Computed values

TASK gives Pb₂SnS₃(100) [Imm2, no. 44] (film thickness 8.3 Å) a conduction band minimum below the vacuum level of 2.62 eV. PBEsol+DMFT predicts that Sr₂NiO₃Cl(100) [P4/nmm, no. 129] (film thickness 9.5 Å) has a largest long-lived d-shell local moment in the paramagnetic state of 1.159 Bohr magnetons, a maximum equal-time d-shell moment of 1.504 Bohr magnetons and a quasiparticle mass enhancement of 3.272. PET-OMAD-S (machine-learned potential) predicts that Hf₂NbPd₁₅Si₃ [Cmmm, no. 65] has an E_f of -0.75 eV atom⁻¹. DFT-r2SCAN gives filled Re3B-type V₃PN(110) (film thickness 8.8 Å) an electronic DOS in a window of about ±0.2 eV centered on the Fermi energy of 0.808 states/eV per atom. vdW-DF-C09 predicts that Ta substituting for Ti in Ti2Co3Al [Cmmm] (1 in 8) (remark: doubtful: it includes the strain energy of another functional's geometry) has a ΔE_sub of 0.81 eV. HISS predicts that neutral Bᵢ in Sc₂ZrPd₃ [P4/mmm, no. 123] (24-site supercell) has an electronic DOS in a window of about ±0.4 eV centered on the Fermi energy of 0.516 states/eV per atom. DFT-r2SCAN gives HfZrSn(101̄0) [P6̄2m, no. 189] (film thickness 20.0 Å) a mean nearest-neighbour (NN) spacing of 2.912 angstrom, a separation of the film's two opposite outermost atomic planes of 18.30 angstrom and a minimum interatomic distance of 2.807 angstrom. DFT-PBEsol gives BaAl₂Te₄(101) [P4/nbm, no. 125] (film thickness 5.2 Å) a specific surface energy of 0.24 J m⁻². vdW-DF-cx predicts that Se substituting for N in AgCNS [Pnnm] (1 in 8) has a net spin magnetization integrated over the cell of 1 Bohr magnetons and a largest atomic spin magnetic moment of 0.483 Bohr magnetons. GW (G₀W₀@r2SCAN) predicts that P_Al in MgAl₂O₄ [I4₁/amd, no. 141] (1-in-8 replacement) has a theoretical largest eigenvalue gap in the neighborhood of the Fermi level of 4.514 eV and a theoretical energy separation between the highest filled and lowest empty states of 4.514 eV. PBEsol0 predicts that ZnCdHg₆S₄Te₂Se₂ [Cm, no. 8] (remark: doubtful: it includes the strain energy of another functional's geometry) has a CdHg₃S₂TeSe–ZnHg₃S₂TeSe mixing energy (Imm2 endmembers as reference) of 1.795 meV per atom. PET-OMat-S (machine-learned potential) predicts that FeCo3Ni4 [R3m] has a frequency of the lowest Γ-point optical mode (negative values denote imaginary frequencies) of 49.97 cm⁻¹. DFT-r2SCAN gives CoPd₃ [P6₃/mmc, no. 194] an average volume per atom of 14.2 A^3/atom. DFT-HSE06 predicts that a (100) film of BaPdInSn₂ (~10 Å thick, indexed on the ordered crystal's axes, outermost In replaced by Ga) has a workfunction of 3.62 eV. DFT-r2SCAN gives BaCrO₄(001) [Cmcm, no. 63] (film thickness 4.0 Å) a specific surface energy of 0.29 J m⁻². AM05+U predicts that Rb₂MnI₆ [Fm3̄m, no. 225] has a largest atomic spin magnetic moment of 4.332 Bohr magnetons. DFT-r2SCAN gives C_P in LaPd₄P₂ [P4₂/mnm, no. 136] (1-in-8 replacement) an a of 7.926 angstrom, a lattice parameter c of 3.684 angstrom, a mean distance between the dopant and its 6 nearest neighbours of 2.390 angstrom and a ΔV/V (per-atom volumes) of -1.257 %. r2SCAN+D3(BJ) gives I substituting for Se in skippenite (Bi2Se2Te) [R-3m] (1 in 14) (remark: doubtful) a ΔE_sub of 0.27 eV. TASK predicts that FePtCu [Imm2] has a net magnetization of 1.20 μ_B/atom. mBEEF gives Pt substituting for Sn in Au5Sn [R32] (25% Pt) (remark: doubtful) an electronic DOS in a window of about ±0.4 eV centered on the Fermi energy of 0.360 states/eV per atom. DFT-PBEsol gives Sr₄PbS₅ [I4/mmm, no. 139] a B0 of 55 GPa. PBEsol+DMFT predicts that Ti₅TaCo₄(110) [P4/mmm, no. 123] (film thickness 4.2 Å) has a theoretical VBM–CBM gap of 0.00 eV. DFT (LDA) predicts that NpTe [Fm-3m] has an electronic DOS in a window of about ±0.4 eV centered on the Fermi energy of 3.619 states/eV per atom, a spin polarization P close to the Fermi level of 86.43 % and a largest atomic spin magnetic moment of 3.849 Bohr magnetons. DFT-r2SCAN predicts that Sb_Pb (9-fold site) in Th₅Pb₄ [P6₃/mcm, no. 193] (1-in-16 replacement) has an electronic DOS in a window of about ±0.4 eV centered on the Fermi energy of 0.748 states/eV per atom. DFT-r2SCAN predicts that the (11-20) surface of α-MoB2 [P6/mmm] (6.0 Å film) has a mean nearest-neighbour (NN) spacing of 1.931 angstrom, a separation of the film's two opposite outermost atomic planes of 4.638 angstrom and a minimum interatomic distance of 1.682 angstrom. r2SCAN+D3(BJ) predicts that Ga₂Te₅ [Cmc2₁, no. 36] has an E_f of -0.28 eV atom⁻¹. PET-OMat-S (machine-learned potential) gives Mn₃Ni(101̄0) [P6₃/mmc, no. 194] (film thickness 4.3 Å) a specific surface energy of 2.53 J m⁻². DFT-HSE06 predicts that the (010) surface of AgH3NBr [P21/m] (5.9 Å film) has a valence band maximum below the vacuum level of 5.97 eV. DFT-r2SCAN predicts that neutral Siᵢ in Sr₂Pt₄Al₃Si [C222, no. 21] (30-site supercell) has an electronic DOS in a window of about ±0.4 eV centered on the Fermi energy of 0.417 states/eV per atom. DFT-r2SCAN predicts that the (110) surface of VMnRuZn [F-43m] (8.3 Å film) (remark: doubtful) has a mean nearest-neighbour (NN) spacing of 2.485 angstrom, a separation of the film's two opposite outermost atomic planes of 6.861 angstrom and a minimum interatomic distance of 2.395 angstrom. HSE12 gives YScAgCu [F4̄3m, no. 216] an electronic DOS in a window of about ±0.2 eV centered on the Fermi energy of 0.523 states/eV per atom. DFT (LDA) predicts that a sheet of GeBiSbTe₄ [C2/m, no. 12] (2-layer-thick film) has a conduction band minimum below the vacuum level of 4.46 eV.